DFT results

We ran RPBE//rev-vdW-DF2 on the conversion of Ru(acac)2(CO)₂* to co-adsorbed Ru(acac)(CO)₂* and acac* on Ru(0001) covered beforehand with 5.0 H per nm² (1.59 nm² cell, acac: acetylacetonate) (remark: the search may have missed a lower arrangement of the layer; DFT didn't follow the whole path) and found that its E_TS − E(gas-phase reactant) is 1.51 eV.